Compound & Case & Theory & Remark & Result \\
\hline
CF adsorbed on TiN(111) with a full monolayer of NH at the next N lattice sites & coverage 1.08 per nm², intact & RPBE & an idealized termination; at best metastable, as a reacted form is lower in r2SCAN+rVV10; a bond of the surface opens & shortest C_ads–Ti_surf bond distance 2.15 Å \\
AlMe3 adsorbed on fluorinated anatase TiO2(001), with 4.7 terminal F per nm² & coverage 0.78 per nm², intact & r²SCAN+rVV10 & the real surface's reconstruction is left out; at best metastable, as a reacted form is lower in r2SCAN+rVV10 & shortest C_ads–Ti_surf bond distance 2.29 Å; shortest Al_ads–O_surf bond distance 1.86 Å; largest change in Al-C bond length on adsorption 0.140 Å \\